First-principles data

crystal, symmetry, system, method, result
orthorhombic Cu3TaTe2Se2, "Cmm2, No. 35", (0 1 0) surface, r²SCAN+rVV10, surface energy 0.7 J/m²
tetragonal CrPd8, "I4/mmm, No. 139", -, r2SCAN, density 11.26 g/cm³; energy above competing phases -7 meV/atom; cohesive energy 4.11 eV/atom; states at Fermi level 1.69 per eV per atom
tetragonal KFeP, "P4/nmm, No. 129", -, r²SCAN+rVV10, bulk modulus 35 GPa
hexagonal Zr5Sb3P, "P6_3/mcm, No. 193", (10-10) surface, r2SCAN, surface energy 1.2 J/m²
YZr4N4, C2/m, (31-2) surface, the study of adsorption in HSE06 (starting from r²SCAN's structures), adsorption energy of O by HSE06 -2.692 eV
trigonal Ba3O2Br, "P-3m1, No. 164", -, r2SCAN, energy of formation -2.4 eV per atom
monoclinic SbTe5, "P2/m, No. 10", -, r²SCAN+D4, exfoliation energy 17.3 meV/Å²; exfoliation energy without the dispersion term 5.59 meV/Å²
orthorhombic GeSi2Se6, "Ibam, No. 72", -, r2SCAN, electronic permittivity by r2SCAN 5.13